DFT results

atomic Cl adsorbed on Si-terminated MnP-type RhSi(011) (axes b < a < c) precovered with 12.6 Si per nm², surface cell area 1.58 nm²
functional: rev-vdW-DF2
remark: the surface itself rearranges; the search may have missed a lower arrangement of the layer
net Bader charge on the adsorbate: -0.75 e
work function change on adsorption: 0.17 eV
highest harmonic wavenumber of the adsorbate: 318 cm-1

the reaction Rh(MeCp)(chd)* + O* → Rh(cyclo[CH2CHCHCHCHCH])(MeCp)* + OH* on Rh(111), chd: 1,3-cyclohexadiene
functional: harmonic transition-state theory on optB88-vdW//rev-vdW-DF2
remark: the same calculation in rev-vdW-DF2 missed its lab check on barriers; an adsorbate's ring lies on the surface, and has nearly left its metal
log10 of the backward rate constant in s⁻¹ (300 °C, per site at unit coverages): -13.4

Ag interstitial in a-La₂Si₂O₇, averaged over the lowest-energy site in each cell
functional: r2SCAN meta-GGA
remark: not checked against measurements; a learned potential made the glass
transition level above valence band (+2/+1): 0.47 eV
transition level above valence band (+1/-1): 3.39 eV

TaN in P-6m2, Cd migration by the interstitial mechanism
functional: RPBE on r²SCAN geometries
remark: not checked against measurements; a lower, disordered structure isn't counted
migration barrier (within the (001) plane): 2.29 eV
upper bound on the migration barrier (in all three dimensions): 3.70 eV
solution energy at the highest saddle (against bulk Cd): 17.06 eV

aqueous cleavage of the Si-Ge bond of SiH2-Ge on an edge of a ten-atom cage cut from silicon and capped with H, as on a (100) face, with Si elsewhere (a cluster model of SiGe) by HF2⁻, 3 additional explicit H₂O, etchant at 1 mol L⁻¹, associative reaction path
functional: ωB97M-V/SMD//B3LYP-D4
remark: this method missed its lab check
Gibbs energy of the reactant complex relative to the separated reactants (25 °C): 27.1 kJ/mol
Gibbs energy of the first transition state relative to the separated reactants (Si-F forms, 25 °C): 59.7 kJ/mol
Gibbs energy of the first intermediate relative to the separated reactants (adduct, 25 °C): 46.2 kJ/mol
Gibbs energy of the second intermediate relative to the separated reactants (with the bond broken and a new group on the center, 25 °C): 55.6 kJ/mol
Gibbs energy of the third transition state relative to the separated reactants (H transfer, 25 °C): 58.8 kJ/mol
Gibbs energy of the product complex relative to the separated reactants (25 °C): -36.1 kJ/mol

zinc-blende InP, P-on-In antisite paired with a Se-on-P substitution, charge-state-specific ground-state geometry
functional: r2SCAN meta-GGA
remark: the pair may not be bound
transition level above valence band (+2/+1): 0.03 eV
pressure coefficient of the transition level's height above the valence band (+2/+1): -4 meV/GPa
pressure coefficient of the transition level's depth below the conduction band (+2/+1): 89 meV/GPa

diamond-cubic Ge, Fe in an interstitial position, at the measured lattice, charge +1, spin 3/2, about C3v symmetry, nucleus: Ge with 4 Ge at 2.45 to 2.53 Å and 1 Fe at 2.79 Å, 2.79 Å from the atom with the most spin, mean of 3 alike
functional: HSE06 hybrid DFT
remark: the isotropic part lacks core polarization
isotropic ⁷³Ge hyperfine coupling a: -3.75 MHz
axial ⁷³Ge hyperfine coupling b (A∥ = a + 2b): -0.42 MHz

bare Cu(111) facet, reaction Cl* + SiH3* → SiH3Cl (ligand's removal by a reducing agent's fragment; following SiH3Cl → SiH3* + Cl*; the grafted Si is bonded to three Cu of the surface), 0.88 nm² surface cell
functional: r²SCAN+rVV10
remark: not checked against measurements; a lower path may exist
activation barrier: 0.96 eV
reverse barrier (from the adsorbed products): 0.34 eV